Task: estimate the rev-vdW-DF2//r²SCAN+rVV10 result for HI on hydroxylated monoclinic ZrO2(-111) with 4.5 bridging OH per nm² (coverage 0.75 per nm², reacted: split into I (on Zr) and H (on O), 1 I-H bond opened) (remark: not checked against measurements; other products may be lower).
Answer: adsorption energy of the reacted state relative to the gas-phase molecule (negative if exothermic) -1.68 eV

Task: estimate the RPBE-D3//r²SCAN+rVV10 result for C2F4 adsorbed on α-cristobalite SiO2(101) with 4.9 single silanols per nm² (coverage 0.61 per nm², reacted: C2HOF4 (with OH from the surface, on Si)) (remark: the same calculation in r2SCAN+rVV10 missed its lab check; other products may be lower).
Answer: adsorption energy of the reacted state relative to the gas-phase molecule (negative if exothermic) -0.33 eV

Q: What does r²SCAN+rVV10 give for SiCl4 adsorbed on bare Ru(0001) (coverage 0.99 per nm², reacted: split into SiCl3 (on Ru) and Cl (on Ru), 1 Si-Cl bond opened) (remark: this method missed its lab check; other products may be lower)?
A: The adsorption energy of the reacted state relative to the gas-phase molecule (negative if exothermic) is -3.33 eV.

Task: estimate the HSE06-D3//r²SCAN+rVV10 result for H2S adsorbed on bare monoclinic HfO2(-111) (coverage 0.76 per nm², reacted: split into SH (on Hf) and H (on O), 1 S-H bond opened) (remark: not checked against measurements; other products may be lower).
Answer: adsorption energy of the reacted state relative to the gas-phase molecule (negative if exothermic) -1.70 eV

Task: estimate the rev-vdW-DF2//r²SCAN+rVV10 result for NF3 on the Ge(100)-(2×1):Cl surface, one Cl on every dimer atom (coverage 0.78 per nm², reacted: split into NF2 (on Ge) and F (on Ge), 1 F-N bond opened) (remark: not checked against measurements; other products may be lower).
Answer: adsorption energy of the reacted state relative to the gas-phase molecule (negative if exothermic) -1.22 eV

Q: What does vdW-DF2 give for SiH2I2 on Ir(111) bearing a (2×2) quarter layer of O at fcc sites (coverage 0.98 per nm², reacted: split into SiHI (on Ir and O), OH (with O from the surface, unbound) and I (on Ir), 1 Si-H and 1 I-Si bonds opened) (remark: not checked against measurements; other products may be lower)?
A: The adsorption energy of the reacted state relative to the gas-phase molecule (negative if exothermic) is -2.99 eV.

Q: What does rev-vdW-DF2 give for O3 on unpassivated TiN(100) (coverage 0.86 per nm², reacted: split into 3 × O (on Ti), 2 O-O bonds opened) (remark: the same calculation in r2SCAN+rVV10 missed its lab check; other products may be lower)?
A: The adsorption energy of the reacted state relative to the gas-phase molecule (negative if exothermic) is -9.51 eV.

Q: What does RPBE-D3//r²SCAN+rVV10 give for atomic N adsorbed on β-Si3N4(0001) with 6.0 NH2 and 6.0 NH per nm² (coverage 0.67 per nm², reacted: NH (with H from the surface, on N)) (remark: not checked against measurements; other products may be lower)?
A: The adsorption energy of the reacted state relative to the gas-phase molecule (negative if exothermic) is -2.89 eV.

Q: What does RPBE-D3//r²SCAN+rVV10 give for XeF2 on clean Si0.5Ge0.5(100), p(2×2) reconstruction with asymmetric (buckled) dimers (coverage 0.82 per nm², reacted: split into Xe (unbound) and 2 × F (on Si), 2 Xe-F bonds opened) (remark: the same calculation in r2SCAN+rVV10 missed its lab check; one random arrangement of the alloy)?
A: The adsorption energy of the reacted state relative to the gas-phase molecule (negative if exothermic) is -7.22 eV.

Q: What does ωB97M-V//r²SCAN+rVV10 give for InEt3 adsorbed on bare β-Ga2O3(010) (coverage 0.73 per nm², reacted: split into InC4H10 (on O) and C2H5 (on Ga), 1 In-C bond opened) (remark: not checked against measurements; the surface is metastable, as it has a lower form; other products may be lower)?
A: The adsorption energy of the reacted state relative to the gas-phase molecule (negative if exothermic) is -3.97 eV.

Task: estimate the vdW-DF2 result for AlMe2Cl adsorbed on bare NiSi(010), in the setting Pnma, whose b is the shortest axis (coverage 0.89 per nm², reacted: split into AlCH3Cl (on Ni and Si) and CH3 (on Si), 1 Al-C bond opened) (remark: not checked against measurements; the thin slab distorts; counts from the monomer, though the vapour can be largely dimers; the surface is metastable, as it has a lower form; other products may be lower).
Answer: adsorption energy of the reacted state relative to the gas-phase molecule (negative if exothermic) -1.27 eV

Task: estimate the r²SCAN+rVV10 result for AlMe2Cl adsorbed on bare θ-TaN(0001), ending in Ta (coverage 1.12 per nm², reacted: split into AlC2H4 (on Ta), 2 × H (on Ta) and Cl (on Ta), 1 Al-Cl and 2 C-H bonds opened) (remark: this method missed its lab check; counts from the monomer, though the vapour can be largely dimers; the surface is metastable, as it has a lower form; other products may be lower).
Answer: adsorption energy of the reacted state relative to the gas-phase molecule (negative if exothermic) -5.57 eV

Task: estimate the rev-vdW-DF2//r²SCAN+rVV10 result for ZrCp(NMe2)3 adsorbed on amorphous Al2O3 with 7.2 OH per nm² (coverage 0.45 per nm², reacted: ZrC11H24N3 (with H from the surface, on O)) (remark: not checked against measurements; one small patch, and a learned potential made the glass; the surface is metastable, as it has a lower form; other products may be lower).
Answer: adsorption energy of the reacted state relative to the gas-phase molecule (negative if exothermic) -2.15 eV

Q: What does r²SCAN+rVV10 give for SiCl4 on AlN(10-10) with OH on all top Al sites and H on all top N sites, one per site (coverage 1.08 per nm², reacted: split into SiCl3 (on O) and Cl (unbound), 1 Si-Cl bond opened) (remark: not checked against measurements; the surface is metastable, as it has a lower form; other products may be lower)?
A: The adsorption energy of the reacted state relative to the gas-phase molecule (negative if exothermic) is -1.51 eV.

Task: estimate the vdW-DF2 result for the Co2(CO)8 adsorption complex on clean Cu(111) (coverage 1.14 per nm², reacted: split into 2 × CoC4O4 (on Cu), 1 Co-Co bond opened) (remark: the same calculation in r2SCAN+rVV10 missed its lab check; other products may be lower).
Answer: adsorption energy of the reacted state relative to the gas-phase molecule (negative if exothermic) -1.36 eV

Q: What does ωB97M-V//r²SCAN+rVV10 give for CF2 on the clean bixbyite Y2O3(111) surface (coverage 0.52 per nm², reacted: split into CO (with O from the surface, on Y) and 2 × F (on Y), 2 C-F bonds opened) (remark: not checked against measurements; other products may be lower)?
A: The adsorption energy of the reacted state relative to the gas-phase molecule (negative if exothermic) is -6.05 eV.

Q: What does rev-vdW-DF2//r²SCAN+rVV10 give for atomic F adsorbed on 4H-SiC(0001), with one H on each top Si atom (coverage 1.02 per nm², reacted: on 1 Si, H came loose from the slab, and in the surface 1 Si-H bond opened) (remark: not checked against measurements; other products may be lower)?
A: The adsorption energy of the reacted state relative to the gas-phase molecule (negative if exothermic) is -2.82 eV.

Q: What does rev-vdW-DF2 give for the MoF6 adsorption complex on clean Ti(0001) (coverage 0.84 per nm², reacted: split into MoF2 (on Ti) and 4 × F (on Ti), 4 Mo-F bonds opened) (remark: the same calculation in r2SCAN+rVV10 missed its lab check; the program warned about an electronic state; other products may be lower)?
A: The adsorption energy of the reacted state relative to the gas-phase molecule (negative if exothermic) is -12.70 eV.

Q: What does ωB97M-V//r²SCAN+rVV10 give for HCOOH on hydroxyl-covered wurtzite ZnO (10-10) with μ1-OH, bridging OH and H2O densities of 3.0, 3.0 and 3.0 nm⁻², respectively (coverage 0.75 per nm², reacted: split into CHO2 (on Zn) and H (on O), 1 O-H bond opened) (remark: not checked against measurements; other products may be lower)?
A: The adsorption energy of the reacted state relative to the gas-phase molecule (negative if exothermic) is -1.08 eV.

Q: What does r²SCAN+rVV10 give for HBr on a fluorinated bixbyite In2O3(111) slab with 3.4 F in bridging sites per nm² (coverage 0.56 per nm², reacted: split into Br (on In) and H (on O), 1 Br-H bond opened) (remark: not checked against measurements; other products may be lower)?
A: The adsorption energy of the reacted state relative to the gas-phase molecule (negative if exothermic) is -2.04 eV.

Task: estimate the ωB97M-V//r²SCAN+rVV10 result for GaMe3 adsorbed on Si(100)-(2×1), with one Cl on each dimer atom (coverage 0.85 per nm², reacted: split into GaC2H6Cl (with Cl from the surface, unbound) and CH3 (on Si), 1 Ga-C bond opened) (remark: not checked against measurements; other products may be lower).
Answer: adsorption energy of the reacted state relative to the gas-phase molecule (negative if exothermic) -1.21 eV

Task: estimate the RPBE-D3//r²SCAN+rVV10 result for AlMe3 adsorbed on hydroxylated rutile SnO2(110), with 4.7 terminal OH and 4.7 bridging OH per nm² (coverage 0.78 per nm², reacted: split into AlCH3 (on O) and C2H6 (unbound), 2 Al-C bonds opened and 1 C-C bond formed) (remark: not checked against measurements; electrons probably enter the slab's conduction band, so it's sensitive to the cell and method; depends on the slab's thickness; counts from the monomer, though the vapour can be largely dimers; other products may be lower).
Answer: adsorption energy of the reacted state relative to the gas-phase molecule (negative if exothermic) -2.40 eV

Q: What does RPBE-D3//r²SCAN+rVV10 give for HF adsorbed on tetragonal SrTiO3(001) with a hydroxylated SrO termination carrying 3.3 OH shared between two Sr atoms and 3.3 lattice OH per square nanometre (coverage 0.83 per nm², reacted: split into F (on Sr) and H (on O), 1 F-H bond opened) (remark: not checked against measurements; the real surface's reconstruction is left out; the surface is metastable, as it has a lower form)?
A: The adsorption energy of the reacted state relative to the gas-phase molecule (negative if exothermic) is -1.67 eV.

Q: What does vdW-DF2 give for EtI adsorbed on bare Mo(110) (coverage 0.89 per nm², reacted: split into C2H5 (on Mo) and I (on Mo), 1 I-C bond opened) (remark: the same calculation in r2SCAN+rVV10 missed its lab check; other products may be lower)?
A: The adsorption energy of the reacted state relative to the gas-phase molecule (negative if exothermic) is -2.39 eV.

Task: estimate the RPBE-D3//r²SCAN+rVV10 result for adsorbed B2H6 on hydroxylated hexagonal-phase La2O3(0001) with a hydroxyl density of 10.0 OH nm⁻² (coverage 0.83 per nm², reacted: 1 of its B on 1 O, 1 of its H on 1 La, rearranged, and in the adsorbate 1 B-H bond opened, and in the surface 1 O-H bond opened and 1 O-H bond formed) (remark: not checked against measurements; one of several forms of this termination; the surface is metastable, as it has a lower form; other products may be lower).
Answer: adsorption energy of the reacted state relative to the gas-phase molecule (negative if exothermic) -1.58 eV

Task: estimate the rev-vdW-DF2 result for SiH2Cl2 adsorbed on bare W(110) (coverage 0.88 per nm², reacted: split into SiH2 (on W) and 2 × Cl (on W), 2 Si-Cl bonds opened) (remark: the same calculation in r2SCAN+rVV10 missed its lab check; other products may be lower).
Answer: adsorption energy of the reacted state relative to the gas-phase molecule (negative if exothermic) -4.23 eV

Task: estimate the rev-vdW-DF2 result for trimethylindium on a clean rhodium (111) surface (coverage 1.01 per nm², reacted: split into InCH3 (on Rh) and 2 × CH3 (on Rh), 2 In-C bonds opened) (remark: the same calculation in r2SCAN+rVV10 missed its lab check).
Answer: adsorption energy of the reacted state relative to the gas-phase molecule (negative if exothermic) -3.27 eV

Q: What does vdW-DF2 give for HF on unpassivated RuAl(110) (coverage 1.00 per nm², reacted: split into F (on Al and Ru) and H (on Ru), 1 F-H bond opened) (remark: the same calculation in r2SCAN+rVV10 missed its lab check; other products may be lower)?
A: The adsorption energy of the reacted state relative to the gas-phase molecule (negative if exothermic) is -1.53 eV.

Task: estimate the rev-vdW-DF2 result for ZrCp(NMe2)3 adsorbed on bare C54-TiSi2(001) (coverage 0.64 per nm², reacted: split into ZrC9H17N2 (on Si and Ti) and C2H6N (on Ti), 1 Zr-N bond opened) (remark: not checked against measurements; the thin slab distorts; the surface is metastable, as it has a lower form; other products may be lower).
Answer: adsorption energy of the reacted state relative to the gas-phase molecule (negative if exothermic) -2.61 eV

Task: estimate the r²SCAN+rVV10 result for H2S on unpassivated MgO(100) (coverage 0.71 per nm², reacted: split into SH (on Mg) and H (on O), 1 S-H bond opened) (remark: not checked against measurements; other products may be lower).
Answer: adsorption energy of the reacted state relative to the gas-phase molecule (negative if exothermic) -0.65 eV

Q: What does RPBE give for CF on unpassivated NiAl(110) (coverage 1.08 per nm², reacted: split into C (on Al and Ni) and F (on Al), 1 C-F bond opened) (remark: the same calculation in r2SCAN+rVV10 missed its lab check; other products may be lower)?
A: The adsorption energy of the reacted state relative to the gas-phase molecule (negative if exothermic) is -4.92 eV.

Q: What does rev-vdW-DF2//r²SCAN+rVV10 give for CO on GaN(0001) terminated by a 3:1 mix of OH and H2O on the top Ga atoms (coverage 0.95 per nm², reacted: CHO2 (with OH from the surface, on Ga)) (remark: not checked against measurements; the slab has an unscreened polarization field; the surface is metastable, as it has a lower form; other products may be lower)?
A: The adsorption energy of the reacted state relative to the gas-phase molecule (negative if exothermic) is -0.97 eV.